First-principles data

1. CdIn2S4 in P-42m: DFT-PBEsol min. optical phonon freq. at Γ (imag. as negative) 59.79 1/cm, relative permittivity ε_r (electronic contribution, averaged over directions) 6.254, directionally averaged long-wavelength refractive index 2.501 [experimental value: CdIn2S4 (Fd-3m): electronic permittivity 6.5, refractive index 2.55]
2. Tl2CaGeS4 in I-42m: DFT-PBEsol min. optical phonon freq. at Γ (imag. as negative) 30.69 1/cm
3. chalcopyrite GaCuTe2, uniaxial [001] strain of +0.75%: DFT-r2SCAN min. optical phonon freq. at Γ (imag. as negative) 59.96 1/cm
4. TaC in Cmcm: DFT-r2SCAN min. optical phonon freq. at Γ (imag. as negative) 144.3 1/cm
5. BaPdAsO6 in P312: SevenNet-0 (machine-learned potential) min. optical phonon freq. at Γ (imag. as negative) 87.03 1/cm
6. TlCs2Cl3 in Immm: DFT-r2SCAN min. optical phonon freq. at Γ (imag. as negative) -48.08 1/cm, relative permittivity ε_r (electronic contribution, averaged over directions) 2.759, directionally averaged long-wavelength refractive index 1.661
7. GaAlSc6Si4 in C2/m: DFT-PBEsol min. optical phonon freq. at Γ (imag. as negative) 104.1 1/cm
8. SrGeNb2O8 in C2/m, ε_biax = -3% in the (001) plane, all other strains zero: DFT-HSE06 min. optical phonon freq. at Γ (imag. as negative) 47.74 1/cm
9. Zn2Hg2BeSe5 in I-4m2: DFT-HSE06 min. optical phonon freq. at Γ (imag. as negative) 26.97 1/cm
10. AlNa3P2 in Ibam: DFT-PBEsol min. optical phonon freq. at Γ (imag. as negative) 65.02 1/cm
11. Ag3SO4F in P-43m, uniaxial [110] strain of -3%: SevenNet-l3i5 (machine-learned potential) min. optical phonon freq. at Γ (imag. as negative) 33.82 1/cm
12. Cu2MgBa in R-3m, lattice parameters set to BaMgAu2 values: MACE-MPA-0 (machine-learned potential) min. optical phonon freq. at Γ (imag. as negative) 50.82 1/cm
13. antiperovskite Mn3PtN in Pm-3m, on the lattice of Mn3CuN: DFT-HSE06 min. optical phonon freq. at Γ (imag. as negative) 129.2 1/cm
14. YPb2 in Cmcm, -0.75% biaxial strain in the (100) plane: PET-MAD-S 1.6 (machine-learned potential) min. optical phonon freq. at Γ (imag. as negative) 28.96 1/cm
15. Ga2InSb3 in I-4m2, P = 1 GPa: DFT-PBEsol min. optical phonon freq. at Γ (imag. as negative) 39.34 1/cm, mean κ_lat (T = 300 K) 11.42 W/(m K), lattice thermal conductivity perpendicular to the c axis at room temperature 12.44 W/(m K), directionally averaged lattice thermal conductivity at room temperature without isotope scattering 11.53 W/(m K)
16. RuRhMoW in Pmmm: DFT-PBEsol min. optical phonon freq. at Γ (imag. as negative) 108.8 1/cm, electron-phonon interaction constant lambda 0.522, mean free path of electrons at room temperature 7.639 nm